When a Ga atom (bonded to 4 O; 2.77 Å from the defect) at interstitial H (charge -1; as H on metal; nearest metals Ga at 1.7 Å, Ga at 1.8 Å, Ga at 2.8 Å, Ga at 3.0 Å and Ga at 3.6 Å) in non-crystalline Ga-Zn oxide of metal composition Ga:Zn = 5:1 is calculated with HSE06 on r2SCAN geometries (remark: such values missed their lab check; a learned potential made the glass; usually not the lowest form at this charge; includes a lasting rearrangement of the glass), the ⁷¹Ga quadrupolar coupling constant C_Q is 22.8 MHz.
We ran HSE06 on r2SCAN geometries on a Ga atom (bonded to 5 O; 3.50 Å from the defect) at an O vacancy holding one H (charge -1; as H on metal; the missing O was bonded to 2 Ga and 2 Zn; nearest metals Ga at 1.6 Å, Ga at 2.1 Å, Zn at 2.4 Å, Zn at 3.3 Å and Zn at 3.4 Å) in non-crystalline Ga-Zn oxide of metal composition Ga:Zn = 2:1 (remark: such values missed their lab check; a learned potential made the glass; metals trap two of the electrons; includes a lasting rearrangement of the glass; the sign means little, as η is near 1) and found that its ⁷¹Ga quadrupolar coupling constant C_Q is -11.8 MHz.
We ran LAK on r2SCAN geometries on a Ga atom (neighbours O at 1.82, 1.85 and 1.87 Å; H at 1.54 Å; nearest metal Ga at 3.08 Å; 1.54 Å from the defect) at an O vacancy holding one H (charge +1; as H on metal; the missing O was bonded to 3 Ga; nearest metals Ga at 1.8 Å, Ga at 2.1 Å, Ga at 2.4 Å, Ga at 3.2 Å and Ga at 3.5 Å) in amorphous Ga2O3 (remark: such values missed their lab check; a learned potential made the glass) and found that its ⁷¹Ga quadrupolar coupling constant C_Q is -22.5 MHz and its quadrupole asymmetry parameter η is 0.25.
When a Ga atom (bonded to 6 O; 4.00 Å from the defect) at an O vacancy (charge +2; the missing O was bonded to 3 Ga; nearest metals Ga at 2.4 Å, Ga at 2.7 Å, Ga at 2.9 Å, Ga at 3.3 Å and Ga at 3.5 Å) in amorphous oxide with a metal composition of In:Ga:Zn = 1:4:1 is calculated with HSE06 on r2SCAN geometries (remark: such values missed their lab check; a learned potential made the glass), the ⁷¹Ga quadrupolar coupling constant C_Q is -22.5 MHz.
When a Ga atom (bonded to 5 O at 1.83 to 2.12 Å) in amorphous In-Ga oxide (In:Ga = 1:5) (defect-free, quenched sample 3) is calculated with LAK on r2SCAN geometries (remark: such values missed their lab check; a learned potential made the glass), the ⁷¹Ga quadrupolar coupling constant C_Q is -23.7 MHz.
When a Ga atom (neighbours O at 1.87, 1.92, 1.96 and 2.00 Å; H at 1.70 Å; nearest metal In at 3.05 Å; 1.7 Å from the defect) at an O vacancy with one H 2.7 Å away (charge -1; as H on metal; the missing O was bonded to 1 In and 2 Ga; the metals nearest to the vacant site are Ga at 0.8 Å, In at 2.3 Å, Ga at 2.8 Å, Ga at 3.2 Å and Ga at 3.5 Å) in amorphous In-Ga oxide (In:Ga = 1:2) is calculated with DFT (r2SCAN) (remark: such values missed their lab check; a learned potential made the glass; metals trap two of the electrons, and in HSE06 such forms are almost never as stable as charge +1), the ⁷¹Ga quadrupolar coupling constant C_Q is 28.5 MHz and the quadrupole asymmetry parameter η is 0.04.
When a Ga atom (bonded to 4 O at 1.83 to 1.88 Å) (the lower in coupling of 2 such) in amorphous oxide with a metal composition of In:Ga:Zn = 2:3:1 (defect-free, quenched sample 5) is calculated with r2SCAN with semicore states (remark: such values missed their lab check; a learned potential made the glass), the ⁷¹Ga quadrupolar coupling constant C_Q is -16.2 MHz.